First-principles data

* Zn4SSeTe2 [Cm]: PBE ΔHf -0.6 eV atom⁻¹